First-principles data

hexagonal GaN, Ge-vacancy pair (GeGa–VGa), charge 0, spin 1, about C1 symmetry, nucleus: Ga with 4 N at 1.93 to 1.96 Å, 3.33 Å from the atom with the most spin by r2SCAN on HSE06 geometries (remark: the isotropic part lacks core polarization; in a test radical the isotropic part was over 25% off the all-electron value) → Fermi contact term for ⁶⁹Ga -49.0 MHz, ⁶⁹Ga anisotropic hyperfine parameter b (A∥ = a + 2b) 0.60 MHz
beta-Ga2O3 [C2/m], Na substituting for Ga (NaGa), charge -1, spin 1/2, on the Ga site with 6 O at a mean 2.00 Å, about C1 symmetry, nucleus: Ga with 6 O at 1.94 to 2.05 Å, 2.05 Å from the atom with the most spin by PBEsol on HSE06 geometries (remark: the isotropic part lacks core polarization) → Fermi contact term for ⁶⁹Ga -42.4 MHz, ⁶⁹Ga anisotropic hyperfine parameter b (A∥ = a + 2b) -0.30 MHz